Within rev-vdW-DF2, the reaction Rh(cod)(Cp)* → Rh(Cp)* + cod* on Rh(111) precovered with 1.3 (Cp) per nm² (1.57 nm² cell, cod: 1,5-cyclooctadiene) (remark: this method missed its lab check on clean surfaces' barriers; DFT didn't follow the whole path; the clean surface's value is doubtful) is found to have a transition-state destabilisation relative to the clean surface, both energies referenced to the gas (positive = less stable) of 0.30 eV.

SiH2I2* → SiH2I* + I* on NbSi2(10-12), Si-terminated, 7.8 CH3 nm⁻² precoverage (1.53 nm² cell) was studied in rev-vdW-DF2 (remark: this method missed its lab check on clean surfaces' barriers; the saddle has no imaginary mode on a rigid slab; the surface itself rearranges; the layer rearranges into a higher form than its reference, and a lower one may exist; may include a further rebuilding of the surface; an earlier saddle may be higher; it binds differently on the clean surface), where its transition-state destabilisation relative to the clean surface, both energies referenced to the gas (positive = less stable) equals 2.02 eV.

Within r²SCAN+rVV10//rev-vdW-DF2, the formation of CH3CHI* and H* from CH3CH2I* on the Mo(110) slab with Cp preadsorbed at a surface density of 2.3 nm⁻² (1.75 nm² cell) (remark: the same calculation in rev-vdW-DF2 missed its lab check on clean surfaces' barriers; the clean surface's value is doubtful; only an estimate, as no saddle converged; a reactant or product has no intact minimum; the clean surface's cell may differ in width; further bonds break past the saddle) is found to have a transition-state destabilisation relative to the clean surface, both energies referenced to the gas (positive = less stable) of 0.05 eV.

the reaction Co(EtCp)2* → Co(EtCp)* + (EtCp)* on Si-terminated CoSi2(111) precovered with 5.4 Cl per nm² (1.49 nm² cell) was studied in RPBE//rev-vdW-DF2 (remark: the saddle has no imaginary mode on a rigid slab; DFT didn't follow the whole path; the saddle is mainly another motion than the bond's breaking; the clean surface's value is doubtful), where its transition-state destabilisation relative to the clean surface, both energies referenced to the gas (positive = less stable) equals 0.45 eV.

Within RPBE//rev-vdW-DF2, the reaction Ir(hfac)(CO)2* → Ir(CO)2* + hfac* on Ir(111) precovered with 5.0 O per nm² (1.61 nm² cell, hfac: hexafluoroacetylacetonate) (remark: the barrier may be far too high, as the path may not begin at the reactant's lowest pose; DFT didn't follow the whole path; the clean surface's value is doubtful) is found to have a transition-state destabilisation relative to the clean surface, both energies referenced to the gas (positive = less stable) of 1.21 eV.

Within rev-vdW-DF2, dissociation of adsorbed MoF6 into MoF5* and F* on Si-terminated MoSi2(112) (tetragonal phase) bearing 3.2 N(CH3)2 per nm² (1.24 nm² cell) (remark: this method missed its lab check on clean surfaces' barriers; the saddle is mainly another motion than the bond's breaking; the clean surface's value is doubtful; it binds differently on the clean surface) is found to have a transition-state destabilisation relative to the clean surface, both energies referenced to the gas (positive = less stable) of 0.11 eV.

SiHCl3* → SiCl3* + H* on Mo3Si(110), Si-terminated, 3.7 N(CH3)2 nm⁻² precoverage (1.35 nm² cell) was studied in RPBE//rev-vdW-DF2 (remark: the layer rearranges into a higher form than its reference, and a lower one may exist; the search may have missed a lower arrangement of the layer; it binds differently on the clean surface; the clean surface's value is doubtful), where its transition-state destabilisation relative to the clean surface, both energies referenced to the gas (positive = less stable) equals 1.21 eV.

Within rev-vdW-DF2, the reaction Ru(CH2CHCHCH2)(PhEt)* → Ru(cyclo[C(CH2CH2)CHCHCHCHCH])(CH2CHCHCH2)* + H* on Ru(10-15) precovered with 5.9 CO per nm² (1.69 nm² cell, PhEt: ethylbenzene) (remark: this method missed its lab check on clean surfaces' barriers) is found to have a transition-state destabilisation relative to the clean surface, both energies referenced to the gas (positive = less stable) of 0.90 eV.

SiH3Cl(ads) → SiH3(ads) + Cl(ads) on iPr-amd-precovered (1.3 nm⁻²) Co/Si-terminated CoSi(100) (1.56 nm² cell, iPr-amd: N,N'-diisopropylacetamidinate) was studied in r²SCAN+rVV10//rev-vdW-DF2 (remark: the same calculation in rev-vdW-DF2 missed its lab check on clean surfaces' barriers; the barrier may be too high, as the path starts above the reactants' lowest state; the slab's lower magnetic state isn't used; the clean surface's value is doubtful; the clean surface's cell may differ in width), where its transition-state destabilisation relative to the clean surface, both energies referenced to the gas (positive = less stable) equals 0.02 eV.

Within RPBE//rev-vdW-DF2, Cl transfer to the surface (RuCl4* → RuCl3* + Cl*) on the Al-terminated RuAl(100) slab with a preadsorbed H layer of 16.7 atoms nm⁻² (1.07 nm² cell) (remark: the layer rearranges into a higher form than its reference, and a lower one may exist) is found to have a transition-state destabilisation relative to the clean surface, both energies referenced to the gas (positive = less stable) of 0.52 eV.

Within r²SCAN+rVV10//rev-vdW-DF2, the reaction Ti(CH3CH(CH3)O)4* → Ti(CH3CH(CH3)O)3(CH3C(CH3)O)* + H* on Si-terminated C54-TiSi2(111) precovered with 8.8 Si per nm² (1.82 nm² cell) (remark: the same calculation in rev-vdW-DF2 missed its lab check on clean surfaces' barriers; the barrier may be too high, as the path starts above the reactants' lowest state; the search may have missed a lower arrangement of the layer; it binds differently on the clean surface) is found to have a transition-state destabilisation relative to the clean surface, both energies referenced to the gas (positive = less stable) of 0.67 eV.

Within r²SCAN+rVV10//rev-vdW-DF2, the elementary step SiH3Cl(ads) → SiH2Cl(ads) + H(ads) on CsCl-structured RuSi(110) terminated by both Ru and Si, at a trimethylenemethane precoverage of 2.1 nm⁻² (0.97 nm² cell, tmm: trimethylenemethane) (remark: the same calculation in rev-vdW-DF2 missed its lab check on clean surfaces' barriers; the clean surface's value is doubtful) is found to have a transition-state destabilisation relative to the clean surface, both energies referenced to the gas (positive = less stable) of -0.07 eV.

the reaction SiH2Cl2* → SiH2Cl* + Cl* on Si-terminated PtSi(011) (axes b < a < c) precovered with 6.3 Cl per nm² (1.58 nm² cell) was studied in r²SCAN+rVV10//rev-vdW-DF2 (remark: the same calculation in rev-vdW-DF2 missed its lab check on clean surfaces' barriers; the barrier may be too high, as the path starts above the reactants' lowest state; the surface itself rearranges; the layer rearranges into a higher form than its reference, and a lower one may exist; it binds differently on the clean surface), where its transition-state destabilisation relative to the clean surface, both energies referenced to the gas (positive = less stable) equals 2.06 eV.

bond cleavage in RhCl(CO)2* yielding Rh(CO)2* and Cl* on the Al/Rh-terminated (110) facet of RhAl decorated with Rh adatoms at 15.8 nm⁻² (1.01 nm² cell) was studied in r²SCAN+rVV10//rev-vdW-DF2 (remark: the same calculation in rev-vdW-DF2 missed its lab check on clean surfaces' barriers; the clean surface's value is doubtful), where its transition-state destabilisation relative to the clean surface, both energies referenced to the gas (positive = less stable) equals -0.90 eV.

SiH2I2* → SiHI2* + H* on TaSi2(10-12), Si-terminated, 7.9 CH3 nm⁻² precoverage (1.53 nm² cell) was studied in r²SCAN+rVV10//rev-vdW-DF2 (remark: the same calculation in rev-vdW-DF2 missed its lab check on clean surfaces' barriers; the layer has a lower arrangement that the search missed; the surface itself rearranges; the saddle is mainly another motion than the bond's breaking; it binds differently on the clean surface; the clean surface's value is doubtful), where its transition-state destabilisation relative to the clean surface, both energies referenced to the gas (positive = less stable) equals 1.21 eV.

the reaction NiCp(NO)* → Ni(NO)* + (Cp)* on Si-terminated NiSi2(111) precovered with 15.6 Ni per nm² (1.15 nm² cell) was studied in r²SCAN+rVV10//rev-vdW-DF2 (remark: the same calculation in rev-vdW-DF2 missed its lab check on clean surfaces' barriers; the surface itself rearranges; the clean surface was searched harder than the layer; it binds differently on the clean surface), where its transition-state destabilisation relative to the clean surface, both energies referenced to the gas (positive = less stable) equals -1.02 eV.